We ran DFT-PBEsol on Hf2 S1(10-10) surface (P63/mmc, #194) (11.6 Å film) and found that its density of states within about 0.2 eV of the Fermi level is 0.752 states/eV per atom.
When δ-WN(11-20) surface (5.7 Å film) is calculated with DFT-PBEsol, the density of states within about 0.2 eV of the Fermi level is 0.332 states/eV per atom.
We ran DFT-r2SCAN on hR3-CaSi2(10-11) surface (16.1 Å film) and found that its density of states within about 0.2 eV of the Fermi level is 0.333 states/eV per atom.
When the (11-20) surface of InGaTe2 (R-3m) (8.5 Å film) is calculated with DFT-PBEsol, the density of states within about 0.2 eV of the Fermi level is 0.386 states/eV per atom.
We ran DFT-PBEsol on a (001)-oriented slab of Co (about 10 Å thick, with Ir for the outermost Co) (remark: doubtful) and found that its density of states within about 0.2 eV of the Fermi level is 1.367 states/eV per atom, its spin polarisation near the Fermi level is -38.07 % and its largest spin moment on one atom is 1.730 μB.
When Co1 Ni1 (Fd-3m, #227) is calculated with DFT-PBEsol, the density of states within about 0.2 eV of the Fermi level is 1.074 states/eV per atom, the spin polarisation near the Fermi level is -74.20 % and the largest spin moment on one atom is 1.682 μB. Experimentally, Co1 Ni1 (Fm-3m) has an ordered moment of 1.8 μB (for Co, neutron diffraction).
We ran DFT-r2SCAN on a two-dimensional structure of Se4 Sn1 Ta1 (P2/m, #10) (1 layer) and found that its density of states within about 0.2 eV of the Fermi level is 0.396 states/eV per atom.
We ran DFT-PBE on Bi1 In1(001) surface (P4/nmm, #129) (19.6 Å film) (remark: doubtful) and found that its density of states within about 0.2 eV of the Fermi level is 0.334 states/eV per atom.
When La1 Rh1 Si3(100) surface (I4mm, #107) (8.5 Å film) is calculated with DFT-PBEsol, the density of states within about 0.2 eV of the Fermi level is 0.453 states/eV per atom.
We ran LDA+SOC on L12 ScIn3(111) surface (7.7 Å film) (remark: doubtful) and found that its density of states within about 0.2 eV of the Fermi level is 0.695 states/eV per atom.
We ran DFT-PBEsol on Co3 O6 Pd2 Pt1(100) surface (C2/m, #12) (14.7 Å film) and found that its density of states within about 0.2 eV of the Fermi level is 0.441 states/eV per atom.
We ran DFT (LDA) on the (110) surface of B11 ZrAg (P4/nmm) (9.7 Å film) and found that its density of states within about 0.2 eV of the Fermi level is 0.814 states/eV per atom.
We ran DFT-PBE on the (11-20) surface of CaGeSi (R3m) (5.9 Å film) and found that its density of states within about 0.2 eV of the Fermi level is 0.758 states/eV per atom.
When C49 HfSi2 is calculated with WC, the density of states within about 0.2 eV of the Fermi level is 0.224 states/eV per atom.
We ran RPBE on L10 AgAu and found that its density of states within about 0.2 eV of the Fermi level is 0.257 states/eV per atom and its mean Fermi velocity is 11.26 10⁵ m/s.
We ran DFT-r2SCAN on Cu1 O2 Pt1(110) surface (Pmna, #53) (4.9 Å film) and found that its density of states within about 0.2 eV of the Fermi level is 0.591 states/eV per atom.
We ran PBE+D3(BJ) on a two-dimensional structure of In1 N2 P1 (P3m1, #156) (4 layers) and found that its density of states within about 0.2 eV of the Fermi level is 0.207 states/eV per atom.
We ran DFT (LDA) on Cr1 Ga2 Mn1(110) surface (Fm-3m, #225) (6.2 Å film) and found that its density of states within about 0.2 eV of the Fermi level is 0.872 states/eV per atom, its spin polarisation near the Fermi level is -9.63 % and its largest spin moment on one atom is 2.508 μB.
We ran DFT-PBE on Rh3Si2 (P-3m1) and found that its density of states within about 0.2 eV of the Fermi level is 0.244 states/eV per atom.
When As1 Te1 Ti1(100) surface (Immm, #71) (5.3 Å film) is calculated with DFT (LDA) (remark: doubtful), the density of states within about 0.2 eV of the Fermi level is 0.569 states/eV per atom.
When A7 Sb(11-20) surface (8.8 Å film) is calculated with DFT-PBE (remark: doubtful), the density of states within about 0.2 eV of the Fermi level is 0.205 states/eV per atom.
When the (0001) surface of D019 YAl3 (P63/mmc) (4.6 Å film) is calculated with DFT-r2SCAN, the density of states within about 0.2 eV of the Fermi level is 0.337 states/eV per atom.
We ran DFT-PBEsol on a (10-10)-oriented slab of N1 Zr1 (about 8 Å thick, with Nb for the outermost Zr) and found that its density of states within about 0.2 eV of the Fermi level is 0.412 states/eV per atom.
We ran DFT-PBEsol on the (100) surface of TiVO4 (P-421m) (4.6 Å film) and found that its density of states within about 0.2 eV of the Fermi level is 0.386 states/eV per atom, its spin polarisation near the Fermi level is 93.67 % and its largest spin moment on one atom is 0.642 μB.
When Ge1 Ni2 Si1 Ti2(010) surface (P21/m, #11) (5.5 Å film) is calculated with DFT-PBEsol, the density of states within about 0.2 eV of the Fermi level is 1.191 states/eV per atom.
When δ1-MoN(11-20) surface (5.7 Å film) is calculated with DFT-r2SCAN, the density of states within about 0.2 eV of the Fermi level is 0.374 states/eV per atom.
We ran DFT-PBE on Nb5 Sb4(001) surface (I4/m, #87) (5.4 Å film) and found that its density of states within about 0.2 eV of the Fermi level is 0.757 states/eV per atom.
When hexagonal close-packed Tc is calculated with DFT-PBEsol, the density of states within about 0.2 eV of the Fermi level is 0.971 states/eV per atom.
When Eu1 Pd2 Si2(100) surface (I4/mmm, #139) (4.2 Å film) is calculated with DFT-PBE (remark: doubtful), the density of states within about 0.2 eV of the Fermi level is 0.998 states/eV per atom and the spin polarisation near the Fermi level is 24.45 %.
When the (001) surface of BaSi (Cmcm) (4.1 Å film) is calculated with DFT-PBEsol, the density of states within about 0.2 eV of the Fermi level is 1.135 states/eV per atom.
When Re1 Si4 Ta1(110) surface (C2/m, #12) (9.0 Å film) is calculated with DFT-PBE, the density of states within about 0.2 eV of the Fermi level is 0.420 states/eV per atom.
We ran revPBE on a (111)-oriented slab of Fe1 Ni3 (about 8 Å thick) and found that its density of states within about 0.2 eV of the Fermi level is 0.784 states/eV per atom and its largest spin moment on one atom is 3.005 μB.